DFT results

DFT (r2SCAN) predicts that Al9Ag2Y3 [Immm, #71] has a resistivity at 300 K (a) of 23 μΩ cm, a resistivity at 300 K (b) of 32 μΩ cm and a resistivity at 300 K (c) of 46 μΩ cm.
DFT (r2SCAN) predicts that BaNb4O6 [P4/mmm] has a resistivity at 300 K (a) of 25 μΩ cm and a resistivity at 300 K (c) of 27 μΩ cm.
PBEsol + spin-orbit coupling predicts that SnZrTe [P4/nmm, #129] has a resistivity at 300 K (a) of 26 μΩ cm and a resistivity at 300 K (c) of 170 μΩ cm.
DFT (r2SCAN) predicts that D023 titanium trialuminide [I4/mmm, #139] has a resistivity at 300 K (a) of 9.0 μΩ cm and a resistivity at 300 K (c) of 18 μΩ cm. Experimentally, TiAl3 (phase not stated) has a resistivity of 16.5 μΩ cm (fused sample).
DFT (r2SCAN) predicts that HoB2C2 [P4/mbm, #127] has a resistivity at 300 K (a) of 17 μΩ cm and a resistivity at 300 K (c) of 17 μΩ cm.
PBEsol + spin-orbit coupling predicts that ScZr3Sn2C2 [P3m1] has a resistivity at 300 K (a) of 16 μΩ cm and a resistivity at 300 K (c) of 49 μΩ cm.
DFT (r2SCAN) gives RhNiAs [P4/nmm, #129] a resistivity at 300 K (a) of 12 μΩ cm and a resistivity at 300 K (c) of 16 μΩ cm.
DFT (PBEsol) gives Pt2Pd3Fe [Cmmm, #65] a resistivity at 300 K (a) of 5.7 μΩ cm, a resistivity at 300 K (b) of 8.3 μΩ cm and a resistivity at 300 K (c) of 8.0 μΩ cm.
DFT (r2SCAN) predicts that Sc3AsS2 [Immm] has a resistivity at 300 K (a) of 22 μΩ cm, a resistivity at 300 K (b) of 22 μΩ cm and a resistivity at 300 K (c) of 23 μΩ cm.
DFT (r2SCAN) gives Pd4Mo [I4/m, #87] a resistivity at 300 K (a) of 25 μΩ cm and a resistivity at 300 K (c) of 24 μΩ cm.
DFT (r2SCAN) predicts that CaMgAg [Pnma] has a resistivity at 300 K (a) of 12 μΩ cm, a resistivity at 300 K (b) of 10 μΩ cm and a resistivity at 300 K (c) of 15 μΩ cm.
PBEsol + spin-orbit coupling gives Sn5Rh6B2 [P-62m, #189] a resistivity at 300 K (a) of 21 μΩ cm and a resistivity at 300 K (c) of 20 μΩ cm.
DFT (r2SCAN) predicts that Ga3Mg4La [P4/mmm, #123] has a resistivity at 300 K (a) of 13 μΩ cm and a resistivity at 300 K (c) of 25 μΩ cm.
DFT (r2SCAN) gives Ti8CuAg3 [P4/mmm] a resistivity at 300 K (a) of 32 μΩ cm and a resistivity at 300 K (c) of 61 μΩ cm.
PBEsol + spin-orbit coupling predicts that BiBa2Sb2 [Immm, #71] has a resistivity at 300 K (a) of 150 μΩ cm, a resistivity at 300 K (b) of 48 μΩ cm and a resistivity at 300 K (c) of 730 μΩ cm.
DFT (r2SCAN) predicts that Nb5Si3 [I4/mcm] has a resistivity at 300 K (a) of 26 μΩ cm and a resistivity at 300 K (c) of 24 μΩ cm. In the lab, it shows a resistivity of 40 μΩ cm.